Simulation summary

- B1 PbS, Rh on the Pb site: r2SCAN+rVV10 shortest Rh–S separation, defect charge +1 2.47 angstrom, off-center displacement of Rh (charge state +1) 0.01 angstrom, shortest Rh–S separation, defect charge 0 2.47 angstrom, off-center displacement of Rh (charge state 0) 0.03 angstrom, shortest Rh–S separation, defect charge -2 2.33 angstrom, off-center displacement of Rh (charge state -2) 1.45 angstrom
- zinc-blende CdS in F-43m, Rh on Cd's site: HSE06 shortest Rh–S separation, defect charge +2 2.26 angstrom, off-center displacement of Rh (charge state +2) 0.07 angstrom, shortest Rh–S separation, defect charge +1 2.30 angstrom, off-center displacement of Rh (charge state +1) 0.02 angstrom, shortest Rh–S separation, defect charge 0 2.43 angstrom, off-center displacement of Rh (charge state 0) 0.03 angstrom